DFT results

formula & space group & functional & result \\
\hline
trigonal As2 Ca1 Li2 Sr1 & P$\bar{3}$m1, No. 164 & TASK & electron effective mass 0.50 m_e \\
monoclinic As2 Ca2 Hg1 Zn1 & Cm, No. 8 & r2SCAN+rVV10+SOC & mixing energy relative to CaZnAs and CaHgAs in the C2/m structure -22.15 meV per atom \\